Relaxed structures from a DFT study of SiCl4 adsorbed on Si-terminated C54-TiSi2(111) precovered with 1.7 C6H6 per nm²

They can include metastable forms and reference structures, such as a clean host or a free molecule. Learned potentials proposed many of the starting structures, and made any amorphous part.

A slab (C18Cl4H18Si65Ti32), relaxed in rev-vdW-DF2 with the first 40 atoms held:
137
Lattice="13.9682 0 0 -5.9337 13.0041 0 0 0 25" pbc="T T F"
Si 10.981 0.555 6
Si 1.509 2.181 6
Si 6.006 3.806 6
Si 10.502 5.432 6
Si 1.03 7.057 6
Si 5.526 8.683 6
Si -3.946 10.308 6
Si 0.551 11.934 6
Si 8.08 1.548 6.934
Si -1.392 3.174 6.934
Si 3.104 4.799 6.934
Si 7.601 6.425 6.934
Si -1.871 8.05 6.934
Si 2.625 9.676 6.934
Si 7.122 11.301 6.934
Si -2.35 12.927 6.934
Ti 13.449 0.798 7.256
Ti 3.977 2.423 7.256
Ti 8.473 4.049 7.256
Ti -0.999 5.674 7.256
Ti 3.498 7.3 7.256
Ti 7.994 8.925 7.256
Ti -1.478 10.551 7.256
Ti 3.019 12.176 7.256
Ti 6.051 0.165 8.19
Ti 10.548 1.791 8.19
Ti 1.076 3.416 8.19
Ti 5.572 5.042 8.19
Ti 10.068 6.667 8.19
Ti 0.597 8.293 8.19
Ti 5.093 9.918 8.19
Ti -4.379 11.544 8.19
Si 1.948 1.04 8.512
Si 6.445 2.666 8.512
Si 10.941 4.291 8.512
Si 1.469 5.917 8.512
Si 5.965 7.542 8.512
Si -3.506 9.168 8.512
Si 0.99 10.793 8.512
Si 5.486 12.419 8.512
Si 8.506 0.454 9.456
Si 13.005 2.08 9.455
Si 3.532 3.706 9.457
Si 8.028 5.331 9.457
Si -1.445 6.958 9.456
Si 3.052 8.582 9.457
Si 7.546 10.21 9.455
Si -1.922 11.832 9.457
Si 4.336 1.295 9.738
Si 8.834 2.918 9.741
Si -0.641 4.547 9.734
Si 3.856 6.171 9.738
Si 8.351 7.798 9.731
Si -1.116 9.421 9.741
Si 3.378 11.048 9.74
Si 7.876 12.673 9.737
Si 10.908 0.669 10.527
Si 1.448 2.294 10.544
Si 10.437 5.543 10.537
Si 0.957 7.173 10.535
Si 5.46 8.799 10.544
Si -4.014 10.419 10.538
Si 0.487 12.044 10.532
Si 5.939 3.914 10.55
Ti 6.819 1.526 11.139
Ti 11.314 3.152 11.136
Ti 1.842 4.784 11.138
Ti 6.336 6.406 11.133
Ti -3.133 8.03 11.139
Ti 1.364 9.655 11.143
Ti 5.861 11.287 11.14
Ti -3.613 12.906 11.134
Ti 13.371 0.937 11.894
Ti 3.892 2.565 11.902
Ti 8.386 4.185 11.899
Ti -1.081 5.814 11.903
Ti 3.416 7.439 11.899
Ti 7.907 9.066 11.895
Ti -1.563 10.688 11.903
Ti 2.945 12.318 11.909
Si -0.278 3.47 12.245
Si 8.714 6.723 12.24
Si 4.692 0.225 12.26
Si 9.188 1.85 12.291
Si 4.214 5.102 12.278
Si -0.761 8.349 12.288
Si 3.744 9.972 12.266
Si 8.23 11.604 12.279
Si 11.08 0.482 12.883
Si 1.597 2.08 12.906
Si 6.096 3.708 12.914
Si 10.584 5.319 12.889
Si 1.121 6.961 12.896
Si 5.619 8.574 12.91
Si -3.862 10.206 12.892
Si 0.634 11.838 12.881
H 7.756 5.596 15.421
H 9.779 7.048 15.495
H -0.721 3.605 15.611
H 1.68 4.256 15.618
H 7.283 0.089 15.749
C 7.668 6.644 15.718
H 2.861 11.113 15.714
C 8.363 0.223 15.837
C -0.437 4.642 15.804
C 0.91 5.007 15.812
C 8.802 7.458 15.758
C 3.277 12.117 15.822
H 8.232 2.377 15.949
H 5.323 11.426 15.896
C 4.659 12.292 15.93
Cl -4.357 12.644 15.894
Cl 4.464 1.281 16.022
C 8.897 1.51 15.953
H 11.492 5.318 16.041
C -1.423 5.606 16.036
C 1.27 6.337 16.044
H 5.527 6.542 15.99
C 6.416 7.176 16.033
C 11.127 0.576 16.05
H 12.208 0.712 16.134
C 10.277 1.687 16.062
H 10.695 2.693 16.146
H 2.324 6.623 16.05
C 8.687 8.803 16.119
H 9.575 9.439 16.148
Cl -1.496 10.954 16.1
C -1.064 6.936 16.27
C 0.283 7.302 16.275
H -1.836 7.687 16.449
C 6.301 8.522 16.395
C 7.436 9.333 16.441
H 0.567 8.341 16.455
H 5.322 8.936 16.647
H 7.35 10.384 16.728
Si -2.478 12.645 16.689
Cl -2.597 12.685 18.719

A slab (C18Cl4H18Si65Ti32), relaxed in rev-vdW-DF2 with the first 40 atoms held:
137
Lattice="13.9682 0 0 -5.9337 13.0041 0 0 0 25" pbc="T T F"
Si 10.981 0.555 6
Si 1.509 2.181 6
Si 6.006 3.806 6
Si 10.502 5.432 6
Si 1.03 7.057 6
Si 5.526 8.683 6
Si -3.946 10.308 6
Si 0.551 11.934 6
Si 8.08 1.548 6.934
Si -1.392 3.174 6.934
Si 3.104 4.799 6.934
Si 7.601 6.425 6.934
Si -1.871 8.05 6.934
Si 2.625 9.676 6.934
Si 7.122 11.301 6.934
Si -2.35 12.927 6.934
Ti 13.449 0.798 7.256
Ti 3.977 2.423 7.256
Ti 8.473 4.049 7.256
Ti -0.999 5.674 7.256
Ti 3.498 7.3 7.256
Ti 7.994 8.925 7.256
Ti -1.478 10.551 7.256
Ti 3.019 12.176 7.256
Ti 6.051 0.165 8.19
Ti 10.548 1.791 8.19
Ti 1.076 3.416 8.19
Ti 5.572 5.042 8.19
Ti 10.068 6.667 8.19
Ti 0.597 8.293 8.19
Ti 5.093 9.918 8.19
Ti -4.379 11.544 8.19
Si 1.948 1.04 8.512
Si 6.445 2.666 8.512
Si 10.941 4.291 8.512
Si 1.469 5.917 8.512
Si 5.965 7.542 8.512
Si -3.506 9.168 8.512
Si 0.99 10.793 8.512
Si 5.486 12.419 8.512
Si 8.505 0.456 9.457
Si 13.002 2.08 9.455
Si 3.529 3.706 9.456
Si 8.028 5.331 9.455
Si -1.444 6.958 9.456
Si 3.053 8.581 9.457
Si 7.548 10.207 9.457
Si -1.923 11.832 9.456
Si 4.336 1.295 9.739
Si 8.833 2.919 9.736
Si -0.639 4.547 9.734
Si 3.859 6.169 9.741
Si 8.353 7.797 9.742
Si -1.118 9.421 9.737
Si 3.376 11.049 9.733
Si 7.874 12.672 9.735
Si 10.912 0.665 10.544
Si 1.445 2.29 10.532
Si 5.932 3.92 10.524
Si 10.436 5.546 10.536
Si 0.965 7.168 10.547
Si 5.465 8.792 10.547
Si -4.014 10.418 10.538
Si 0.483 12.05 10.542
Ti 6.816 1.534 11.139
Ti 11.311 3.155 11.132
Ti 1.842 4.777 11.137
Ti 6.338 6.399 11.137
Ti -3.132 8.031 11.142
Ti 1.361 9.659 11.132
Ti 5.859 11.283 11.135
Ti -3.613 12.905 11.139
Ti 13.361 0.938 11.893
Ti 3.899 2.562 11.908
Ti 8.394 4.189 11.894
Ti -1.083 5.815 11.896
Ti 3.412 7.436 11.9
Ti 7.911 9.065 11.91
Ti -1.56 10.688 11.898
Ti 2.933 12.315 11.902
Si 3.744 9.971 12.241
Si 4.698 0.217 12.269
Si 9.185 1.851 12.277
Si -0.287 3.476 12.254
Si 4.212 5.099 12.287
Si 8.707 6.726 12.277
Si -0.755 8.351 12.271
Si 8.234 11.601 12.267
Si 11.067 0.465 12.905
Si 1.585 2.082 12.882
Si 6.1 3.728 12.879
Si 10.587 5.326 12.89
Si 1.12 6.947 12.908
Si 5.611 8.565 12.907
Si -3.854 10.225 12.9
Si 0.639 11.827 12.907
H 2.304 8.789 15.249
H 0.157 0.304 15.504
H 6.294 11.707 15.534
C 2.146 9.802 15.628
H 4.242 10.31 15.57
H 3.088 1.839 15.702
H 2.282 4.19 15.678
C 8.372 12.255 15.731
C 3.804 2.66 15.784
C 3.349 3.981 15.776
H 0.001 9.579 15.76
C 3.233 10.66 15.801
C 7.305 11.354 15.753
H 5.525 1.356 15.864
C 5.169 2.388 15.886
Cl -1.048 4.069 15.947
C 4.262 5.034 15.877
H 3.908 6.067 15.861
Cl -2.188 7.204 15.905
C 0.853 10.248 15.908
C 6.083 3.441 15.985
C 5.628 4.765 15.984
H 6.345 5.587 16.048
H 6.698 9.3 16.046
C 7.532 10.005 16.033
C -4.299 11.804 15.985
H -3.459 12.503 15.954
H 7.153 3.232 16.056
C 8.829 9.553 16.288
C -4.07 10.453 16.262
C 3.031 11.964 16.26
C 0.65 11.552 16.371
H 3.882 12.635 16.396
H 9.008 8.498 16.5
H -3.055 10.101 16.459
C 1.739 12.408 16.549
H -0.362 11.898 16.596
H 7.517 0.42 16.918
Si -1.017 5.867 16.905
Cl 0.892 6.577 16.962
Cl -1.716 5.644 18.802

A slab (C18Cl4H18Si65Ti32), relaxed in rev-vdW-DF2 with the first 40 atoms held:
137
Lattice="13.9682 0 0 -5.9337 13.0041 0 0 0 25" pbc="T T F"
Si 10.981 0.555 6
Si 1.509 2.181 6
Si 6.006 3.806 6
Si 10.502 5.432 6
Si 1.03 7.057 6
Si 5.526 8.683 6
Si -3.946 10.308 6
Si 0.551 11.934 6
Si 8.08 1.548 6.934
Si -1.392 3.174 6.934
Si 3.104 4.799 6.934
Si 7.601 6.425 6.934
Si -1.871 8.05 6.934
Si 2.625 9.676 6.934
Si 7.122 11.301 6.934
Si -2.35 12.927 6.934
Ti 13.449 0.798 7.256
Ti 3.977 2.423 7.256
Ti 8.473 4.049 7.256
Ti -0.999 5.674 7.256
Ti 3.498 7.3 7.256
Ti 7.994 8.925 7.256
Ti -1.478 10.551 7.256
Ti 3.019 12.176 7.256
Ti 6.051 0.165 8.19
Ti 10.548 1.791 8.19
Ti 1.076 3.416 8.19
Ti 5.572 5.042 8.19
Ti 10.068 6.667 8.19
Ti 0.597 8.293 8.19
Ti 5.093 9.918 8.19
Ti -4.379 11.544 8.19
Si 1.948 1.04 8.512
Si 6.445 2.666 8.512
Si 10.941 4.291 8.512
Si 1.469 5.917 8.512
Si 5.965 7.542 8.512
Si -3.506 9.168 8.512
Si 0.99 10.793 8.512
Si 5.486 12.419 8.512
Si 8.507 0.453 9.457
Si 13.004 2.081 9.457
Si 3.53 3.704 9.457
Si 8.028 5.329 9.455
Si -1.446 6.96 9.455
Si 3.052 8.582 9.455
Si 7.548 10.207 9.456
Si -1.923 11.836 9.456
Si 4.339 1.295 9.745
Si 8.832 2.918 9.735
Si -0.64 4.548 9.735
Si 3.857 6.169 9.737
Si 8.353 7.795 9.737
Si -1.12 9.425 9.733
Si 3.379 11.047 9.738
Si 7.874 12.673 9.736
Si 10.918 0.668 10.546
Si 1.447 2.289 10.549
Si 5.935 3.917 10.533
Si 10.433 5.548 10.538
Si 0.968 7.169 10.547
Si 5.457 8.79 10.541
Si -4.013 10.42 10.529
Si 0.481 12.05 10.535
Ti 6.818 1.53 11.143
Ti 11.314 3.158 11.135
Ti 1.844 4.779 11.135
Ti 6.338 6.402 11.135
Ti -3.134 8.033 11.139
Ti 1.363 9.66 11.135
Ti 5.858 11.279 11.132
Ti -3.611 12.902 11.142
Ti 13.365 0.935 11.898
Ti 3.896 2.564 11.909
Ti 8.391 4.187 11.893
Ti -1.083 5.809 11.904
Ti 3.411 7.443 11.896
Ti 7.908 9.059 11.901
Ti -1.551 10.69 11.905
Ti 2.94 12.318 11.899
Si -0.272 3.468 12.249
Si -0.75 8.341 12.237
Si 4.695 0.223 12.287
Si 9.194 1.851 12.27
Si 4.216 5.102 12.274
Si 8.713 6.72 12.277
Si 3.731 9.98 12.279
Si 8.227 11.599 12.261
Si 11.072 0.454 12.907
Si 1.598 2.068 12.91
Si 6.098 3.727 12.892
Si 10.59 5.325 12.901
Si 1.122 6.945 12.907
Si 5.611 8.582 12.897
Si -3.86 10.215 12.877
Si 0.648 11.842 12.896
H 12.653 2.233 15.42
H -1.281 8.551 15.464
H 1.186 8.906 15.534
H 10.229 2.713 15.694
C 12.324 3.239 15.692
H 0.356 4.051 15.73
H 2.577 5.496 15.699
H 4.625 6.904 15.653
C -0.876 9.536 15.707
C 0.506 9.734 15.75
C 10.963 3.508 15.847
C 3.556 5.035 15.847
C 4.707 5.827 15.819
C -0.708 4.261 15.864
H 6.862 5.861 15.949
H -2.824 10.445 15.935
Cl 5.584 11.025 15.878
C 3.66 3.657 16.047
C 5.963 5.241 15.987
C -1.744 10.602 15.964
C 1.02 11.001 16.037
Cl -5.332 12.339 16.019
H 2.762 3.036 16.062
Cl 8.243 9.03 16.086
H 2.1 11.159 16.062
C 4.916 3.07 16.214
C 6.068 3.86 16.183
C 10.54 4.798 16.18
C -1.129 5.549 16.201
H 7.05 3.399 16.307
H 9.475 5.01 16.301
H -0.394 6.345 16.341
C -1.23 11.867 16.256
C 0.15 12.068 16.291
H 4.998 1.991 16.357
C -2.49 5.818 16.362
H 6.492 0.052 16.511
H -1.914 12.697 16.451
H -2.823 6.825 16.627
Si 7.447 10.816 16.676
Cl 7.337 10.868 18.706

A slab (C18Cl4H18Si65Ti32), relaxed in rev-vdW-DF2 with the first 40 atoms held:
137
Lattice="13.9682 0 0 -5.9337 13.0041 0 0 0 25" pbc="T T F"
Si 10.981 0.555 6
Si 1.509 2.181 6
Si 6.006 3.806 6
Si 10.502 5.432 6
Si 1.03 7.057 6
Si 5.526 8.683 6
Si -3.946 10.308 6
Si 0.551 11.934 6
Si 8.08 1.548 6.934
Si -1.392 3.174 6.934
Si 3.104 4.799 6.934
Si 7.601 6.425 6.934
Si -1.871 8.05 6.934
Si 2.625 9.676 6.934
Si 7.122 11.301 6.934
Si -2.35 12.927 6.934
Ti 13.449 0.798 7.256
Ti 3.977 2.423 7.256
Ti 8.473 4.049 7.256
Ti -0.999 5.674 7.256
Ti 3.498 7.3 7.256
Ti 7.994 8.925 7.256
Ti -1.478 10.551 7.256
Ti 3.019 12.176 7.256
Ti 6.051 0.165 8.19
Ti 10.548 1.791 8.19
Ti 1.076 3.416 8.19
Ti 5.572 5.042 8.19
Ti 10.068 6.667 8.19
Ti 0.597 8.293 8.19
Ti 5.093 9.918 8.19
Ti -4.379 11.544 8.19
Si 1.948 1.04 8.512
Si 6.445 2.666 8.512
Si 10.941 4.291 8.512
Si 1.469 5.917 8.512
Si 5.965 7.542 8.512
Si -3.506 9.168 8.512
Si 0.99 10.793 8.512
Si 5.486 12.419 8.512
Si 8.506 0.455 9.456
Si 13.003 2.08 9.457
Si 3.531 3.707 9.457
Si 8.026 5.33 9.456
Si -1.444 6.956 9.454
Si 3.051 8.584 9.457
Si 7.549 10.207 9.457
Si -1.924 11.832 9.456
Si 4.337 1.293 9.736
Si 8.833 2.921 9.742
Si -0.64 4.544 9.734
Si 3.857 6.173 9.736
Si 8.355 7.795 9.738
Si -1.118 9.423 9.741
Si 3.378 11.047 9.738
Si 7.873 12.673 9.734
Si 10.912 0.669 10.537
Si 1.443 2.293 10.544
Si 5.942 3.916 10.544
Si 10.432 5.543 10.532
Si 0.96 7.174 10.532
Si 5.46 8.793 10.545
Si -4.008 10.418 10.543
Si 0.482 12.044 10.535
Ti 6.817 1.524 11.137
Ti 11.314 3.155 11.141
Ti 1.84 4.784 11.135
Ti 6.34 6.406 11.139
Ti -3.133 8.027 11.136
Ti 1.363 9.656 11.142
Ti 5.858 11.283 11.134
Ti -3.613 12.908 11.133
Ti 13.366 0.938 11.897
Ti 3.893 2.561 11.896
Ti 8.393 4.19 11.909
Ti -1.08 5.813 11.892
Ti 3.414 7.44 11.904
Ti 7.912 9.065 11.897
Ti -1.559 10.689 11.908
Ti 2.934 12.316 11.897
Si 4.694 0.22 12.269
Si 9.185 1.849 12.278
Si -0.279 3.476 12.269
Si 4.219 5.097 12.253
Si 8.716 6.725 12.275
Si -0.761 8.348 12.282
Si 3.734 9.979 12.28
Si 8.235 11.602 12.253
Si 11.066 0.457 12.891
Si 1.6 2.079 12.904
Si 6.09 3.696 12.902
Si 10.598 5.345 12.891
Si 1.115 6.954 12.89
Si 5.619 8.596 12.906
Si -3.86 10.203 12.901
Si 0.641 11.847 12.897
H 4.281 1.691 15.508
H 2.435 3.874 15.631
H 6.845 6.329 15.622
H 8.563 8.126 15.606
H -3.341 12.868 15.596
C 4.596 0.666 15.721
H 4.524 5.222 15.709
C 2.384 4.952 15.802
C 3.556 5.711 15.841
C 7.896 6.077 15.785
C 8.861 7.088 15.772
C -2.286 12.645 15.773
C 5.948 0.38 15.924
H 6.692 1.178 15.865
H 0.228 4.985 15.914
H -3.001 7.553 15.923
Cl 7.427 11.769 15.921
H 7.52 3.96 15.989
C 8.276 4.748 15.984
C 1.146 5.576 15.96
C 10.208 6.766 15.953
C 3.49 7.092 16.04
C -1.882 11.334 16.033
Cl -0.904 2.082 16.06
C 10.589 5.434 16.148
H 4.406 7.686 16.066
H -2.624 10.533 16.072
C 9.622 4.425 16.166
C 1.079 6.958 16.162
C 2.251 7.716 16.203
C -0.531 11.046 16.238
C 0.418 12.07 16.181
H 9.922 3.384 16.309
H -2.326 5.181 16.285
H 0.107 7.443 16.28
H 2.201 8.797 16.348
H 1.476 11.845 16.336
H -0.215 10.02 16.436
Cl 10.401 0.154 16.555
Si 12.416 0.315 16.846
Cl 12.818 0.272 18.839
